DFT results

Task: estimate the r2SCAN result for a Ga atom (bonded to 4 O; 2.55 Å from the defect) at interstitial H (charge -1; as H on metal; nearest metals Ga at 1.6 Å, Ga at 1.8 Å, Ga at 2.6 Å, Zn at 2.7 Å and Zn at 3.4 Å) in low-density non-crystalline InGaZnO4 (mass density 5.24 g/cm³) (remark: not checked against measurements; a learned potential made the glass; usually not the lowest form at this charge; without the cell's charged background, about 0.2 eV higher per unit of positive charge; with the core hole its sign may differ).
Answer: initial-state gallium 1s core-electron binding energy minus its mean value in the film without defects -0.17 eV and Ga 1s BE shift (initial state only, same atom, defective minus pristine) -0.01 eV

Task: estimate the r2SCAN result for a Ga atom (with a share of the trapped electrons; neighbours O at 1.90, 1.91 and 1.92 Å; nearest metal Ga at 2.41 Å; 1.71 Å from the defect) at an O vacancy holding one H (charge -1; as H on metal; the missing O was bonded to 3 Ga; nearest metals Ga at 1.7 Å, Ga at 1.9 Å, Ga at 2.3 Å, Ga at 3.4 Å and Ga at 3.6 Å) in a-Ga2O3 (remark: not checked against measurements; a learned potential made the glass; metals trap two of the electrons, and in HSE06 such forms are almost never as stable as charge +1; without the cell's charged background, about 0.2 eV higher per unit of positive charge; with the core hole its sign may differ).
Answer: initial-state gallium 1s core-electron binding energy minus its mean value in the film without defects -0.02 eV and Ga 1s BE shift (initial state only, same atom, defective minus pristine) -0.01 eV